crystal; case; theory; valence band maximum below the vacuum level [eV]; experiment
InP(110) slab; 16.9 Å film; PBE; 5.18; ionisation energy = 5.77 eV (single crystal, (110) face, 1x1 surface)